Compound & Symmetry & Theory & Volume per atom [A^3/atom] \\
\hline
LuPdN & P4/mmm, #123 & PBE & 15.2 \\